According to transition-state theory on r2SCAN+rVV10 (no better than guessing on published processes), the initial uptake of bis(ethylcyclopentadienyl)ruthenium after the inhibitor aniline (100 Pa; a full layer wherever it stays) on bare Ru(0001) versus 4H-SiC(0001), with one H on each top Si atom (precursor at 10 Pa) (remark: this method missed its lab check on sticking probabilities; first steps on ideal surfaces, not a film's selectivity; this approach missed its lab check on selectivity; uptake on H-terminated SiC is rough; uptake on Ru(0001) may be too high) has a log10 of the uptake rate on Ru(0001) over that on H-terminated SiC (150 °C) of 38.4, a log10 of the uptake rate on Ru(0001) over that on H-terminated SiC (250 °C) of 31.9 and a log10 of the uptake rate on Ru(0001) over that on H-terminated SiC (350 °C) of 27.4.